1. F on O's site in amorphous In-Ga-Zn oxide (In:Ga:Zn = 1:2:1), at an O site originally bonded to Ga at 1.83 Å, In at 2.06 Å, Zn at 2.19 Å: hybrid DFT (HSE06) (remark: a learned potential made the glass; not checked against measurements; one site in one model; may include the glass's own relaxation; includes a lasting rearrangement of the glass) (+/-) defect level below the bottom of the conduction band -0.68 eV
2. β-Ga2O3 [C2/m], point defect Ni_Ga, at the Ga site with 6 O neighbors (average distance 2.00 Å), spin moment 0 μB in the +1 charge state and 1 μB in the 0 charge state: HISS (remark: such barriers missed their lab check, and real ones can be far lower) Marcus-theory energy barrier to electron capture, initial charge +1 1.98 eV
3. Cd in place of Al at the 180° domain wall on (10-10) in wurtzite AlN, the zigzag inversion boundary IDB*, charge -1, one defect per 93 Å² of wall, wall moving held flat: LDA on r2SCAN+rVV10 geometries (remark: not checked against measurements; uncorrected for its images' field, which can attract the wall) domain-wall step barrier through the defect, easier direction 3.113 eV, energy barrier for the DW to step through the point defect, hard direction of motion 3.397 eV, maximum cumulative energy rise as the domain wall passes the defect, easier direction 3.377 eV, overall barrier to wall passage through the defect, higher-barrier direction 3.416 eV
4. amorphous indium-zinc oxide (1:3 In:Zn), In atom (bonded to 6 O; 3.74 Å from the defect) at interstitial H (charge +1; as a hydroxyl; nearest metals Zn at 2.5 Å, Zn at 2.5 Å, Zn at 2.5 Å, Zn at 2.6 Å and Zn at 2.7 Å): DFT (r2SCAN) (remark: not checked against measurements; a learned potential made the glass; without the cell's charged background, about 0.2 eV higher per unit of positive charge; with the core hole its sign may differ) In 1s binding energy shift in the initial-state approximation, relative to the In mean in the pristine film 0.15 eV, ΔE_B(In 1s, initial state) with respect to the same site in the defect-free cell 0.09 eV
5. the gas-phase dissociation GeMe2(CF3)⁻ → GeMe(CF3) + CH3⁻: ωB97M-V//ωB97X-D3(BJ) (remark: not checked against measurements) D(0 K) 4.03 eV
6. a regular Al-O bond near the interface of Al2O3 on Ge(001), 0.9 Å into the amorphous Al2O3 from interface 1, the upper (001) face of Ge against Al2O3, total charge 0, reaction: Al-O + H2 → Al-H + H-O: RPBE (remark: one path at one site in one model; the end is hardly a minimum; not checked against measurements) relative energy of the final state (zero: separated neutral site and H2 gas molecule) 2.71 eV
7. In-Ga-Zn oxide (amorphous, 1:1:4 metal atomic ratio), O atom (bonded to 4 Zn; 3.67 Å from the defect) at interstitial H (charge -1; as a hydroxyl; nearest metals Zn at 2.2 Å, Zn at 2.3 Å, In at 2.5 Å, Zn at 2.7 Å and Zn at 2.9 Å): DFT (r2SCAN) (remark: such values missed their lab check; a learned potential made the glass; metals trap two of the electrons, and in HSE06 such forms are almost never as stable as charge +1; includes a lasting rearrangement of the glass; the sign means little, as η is near 1) ¹⁷O quadrupole coupling constant (C_Q) 2.39 MHz, quadrupolar asymmetry 0.93
8. cation–anion codoped Pca2₁ ZrO2 (Nb on 3.12% of cation sites, N on 1.56% of anion sites), fully relaxed, single Zr31NbO63N SQS: DFT (r2SCAN) mean static relative permittivity at constant strain 26.5, clamped static relative permittivity along a (long axis) 21.9, static dielectric constant along b at fixed strain 28.7, polar-axis (c) static dielectric constant, strain-clamped 28.9
9. step HCl* + O* → OH* + Cl* on the (0001) facet of Ru: rev-vdW-DF2 (remark: this method missed its lab check; a lower minimum lies just before the saddle; the top lies below the separated reactants or products) barrier height from the separately adsorbed reactants -0.10 eV
10. F_i in a-Ga-Zn-O (Ga:Zn = 1:1), site where it relaxes to a fluoride ion in charge state -1, d(F–Zn) = 1.97, 2.43 Å, d(F–Ga) = 2.05 Å, E_F = E_CBM, μ_F = ½E(F2): HISS (remark: a learned potential made the glass; not checked against measurements; one site in one model) formation energy of the defect in the -1 charge state -4.22 eV
11. isolated system of one neutral iron atom and one neutral molybdenum atom, spin-polarized (unrestricted), lowest state found: scalar-relativistic r2SCAN (remark: spin-contaminated, so the true ground state's may differ) number of unpaired electrons (n_α − n_β) at r = 1.1 Å 0.00, number of unpaired electrons (n_α − n_β) at r = 1.2 Å 2, number of unpaired electrons (n_α − n_β) at r = 1.3 Å 2, number of unpaired electrons (n_α − n_β) at r = 1.4 Å 2, number of unpaired electrons (n_α − n_β) at r = 1.8 Å 2, number of unpaired electrons (n_α − n_β) at r = 2 Å 2
12. diamond cubic Si, (Ge_Si + H_i) complex, total magnetic moment 1 μB for q = 0 and 0 μB for q = -1, metastable configuration at q = 0: hybrid DFT (HSE06) (remark: one charge is never the lowest (negative U)) (0/-) defect level above the top of the valence band 0.43 eV, (0/-) defect level below the bottom of the conduction band 0.71 eV